crystal	space group	case	method	computed smallest valence-to-conduction band gap at the same k-point [eV]
Mg2PbHg4S7	No. 160	-	DFT-HSE06	1.153
CuNb13O33	No. 12	+4.5% biaxial strain in the (100) plane	DFT-PBEsol	1.166